Computed values

r²SCAN on r²SCAN+rVV10 geometries run on a-Zr2Al2O7, reaction Al-O + H2O → Al-OH + H-O of one molecule with one Al-O bond, one representative 2.08 Å bond forming angles of 91°, 94° and 109° at O, with 5 O ligands on the attacked Al and 2 Al and 2 Zr on the leaving O (remark: the same calculation in r2SCAN+rVV10 missed its lab check on reaction energies; a learned potential made the glass; other bonds change too; the search is unsure in glasses with a metal) finished: energy change on reaction, starting from the free gas and the gas-free glass (negative when favoured) = 0.89 eV
HSE06 on r²SCAN+rVV10 geometries run on tetragonal (P42/nmc) ZrO2:Mg with Mg at a cation-site fraction of 3.12% and compensating V_O at an O-site fraction of 1.56%, lattice-matched to the polar phase's (111) plane under 0% biaxial strain, own minimum-energy orientation, cation disorder from a single Zr31MgO63 SQS (remark: not checked against measurements) finished: highest occupied electronic level measured from that of the polar Pca2_1 film, with energies lined up at the anions = -0.13 eV, conduction-band offset relative to the polar Pca21 film (anion-aligned) = 0.36 eV
ωB97X-D3(BJ) run on bimolecular gas-phase exchange Rh(CH2CHCH2)3 + AlH(CH3)2 → RhH(CH2CHCH2)2 + Al(CH2CHCH2)(CH3)2 finished: entropy of reaction at 298 K and 1 bar = 21.6 J/(mol K), ΣZPE(products) − ΣZPE(reactants) = -0.8 kJ/mol
r²SCAN on r²SCAN+rVV10 geometries run on (3NH2 + NH3)/AlN(0001) with one adsorbate on each top-layer Al, O atom (bonded to C and Al; accepting 2 H bonds from N) of intact adsorbed AlMe2(OiPr), areal coverage of 1.00 per square nanometer (remark: the slab has an unscreened polarization field) finished: initial-state Bader charge of O (no core hole) = -1.38 e, Bader charge of O with the core hole (hole charge included) = -0.80 e, Bader electrons gained by the adsorbate upon core-hole creation (overestimates the charge transfer) = 0.12